[TASK] double perovskite strontium aluminum tantalate (Fm3̄m): calculated smallest vertical gap minus fundamental gap at the TASK level = 0.00 eV
[r²SCAN] monoclinic LiYC₃Te₂ (P2₁/m): net spin moment = 0.0 μB per atom
[r²SCAN] ThRuC2 (P41): calculated electronic band gap = 0.0 eV
[r²SCAN] triclinic FrRb₁₁(OCN)₁₁(SeCN) (P1), (212)-oriented surface: surface energy σ = 0.2 J/m²
[r²SCAN] hexagonal LiTiSi (P6₃/mmc): ρ = 3.11 g/cc, decomposition energy ΔEd (compound minus competing phases) = 176 meV atom⁻¹, cohesive energy per atom = 4.04 eV atom⁻¹, DOS at the Fermi level = 0.44 per eV per atom
[r²SCAN] cubic Ba₂ScWO₆ (Fm3̄m), neutral oxygen vacancy: ΔM_tot per vacancy = 0.88 μB
[r²SCAN] wurtzite BeO (P63mc): incompressibility = 225 GPa [measured: bulk modulus = 224.4 GPa (ground-state structure, not zinc-blende)]
[HSE] SiH (P-3m1): calculated lowest direct bandgap = 2.92 eV